DFT-r2SCAN run on triclinic C10H26IKN2O6 (P-1) finished: r²SCAN bandgap excluding SOC = 5.07 eV
DFT-r2SCAN run on triclinic SrAg2SiSeS3 (P1) finished: r²SCAN bandgap excluding SOC = 1.00 eV
DFT-r2SCAN run on orthorhombic SrPdO3 (Pnma) finished: r²SCAN bandgap excluding SOC = 0.41 eV
DFT-r2SCAN run on rhombohedral CaPb(BO3)2 (R-3) finished: r²SCAN bandgap excluding SOC = 2.58 eV
DFT-r2SCAN run on Bi3O4Br (Pnna) finished: r²SCAN bandgap excluding SOC = 2.99 eV
DFT-r2SCAN run on YCuZnP2 (P3m1) finished: r²SCAN bandgap excluding SOC = 0.18 eV
DFT-r2SCAN run on cubic Ag3AsS4 (P-43n) finished: r²SCAN bandgap excluding SOC = 0.70 eV
DFT-r2SCAN run on triclinic ordered Sr0.5Ca1.5LaSbO6 (P1) finished: r²SCAN bandgap excluding SOC = 4.66 eV
DFT-r2SCAN run on tetragonal Ag2CuPSe4 (I-4) finished: r²SCAN bandgap excluding SOC = 0.63 eV
DFT-r2SCAN run on monoclinic C10H15NO3 (P2_1) finished: r²SCAN bandgap excluding SOC = 4.90 eV
DFT-r2SCAN run on Rb2KZnCl5 (I4/mcm) finished: r²SCAN bandgap excluding SOC = 5.03 eV
DFT-r2SCAN run on monoclinic Cs2HgGeS4 (C2) finished: r²SCAN bandgap excluding SOC = 2.51 eV
DFT-r2SCAN run on rhombohedral Ba3Mo2O9 (R-3c) finished: r²SCAN bandgap excluding SOC = 3.13 eV
DFT-r2SCAN run on trigonal Cs3LaSb2O6 (P-3m1) finished: r²SCAN bandgap excluding SOC = 3.42 eV
DFT-r2SCAN run on rhombohedral ZnInAsSe (R3m) finished: r²SCAN bandgap excluding SOC = 0.66 eV
DFT-r2SCAN run on monoclinic Sc2SnTe4 (C2/m) finished: r²SCAN bandgap excluding SOC = 0.10 eV
DFT-r2SCAN run on orthorhombic Cs2AuVS4 (Fddd) finished: r²SCAN bandgap excluding SOC = 1.24 eV
DFT-r2SCAN run on monoclinic RbYTe2O8 (C2/c) finished: r²SCAN bandgap excluding SOC = 2.78 eV
DFT-r2SCAN run on trigonal K3InC12O12F18 (P-3) finished: r²SCAN bandgap excluding SOC = 5.48 eV
DFT-r2SCAN run on triclinic C12H15ClN2O2S (P-1) finished: r²SCAN bandgap excluding SOC = 3.90 eV
DFT-r2SCAN run on tetragonal Ca2(HF)2(AsF6)(HF2)2F (P4_322) finished: r²SCAN bandgap excluding SOC = 6.44 eV
DFT-r2SCAN run on trigonal CsBaYCl6 (P-31c) finished: r²SCAN bandgap excluding SOC = 5.96 eV
DFT-r2SCAN run on monoclinic S5I2O18 (C2/c) finished: r²SCAN bandgap excluding SOC = 3.32 eV
DFT-r2SCAN run on layered perovskite Rb2MgF4 finished: r²SCAN bandgap excluding SOC = 7.31 eV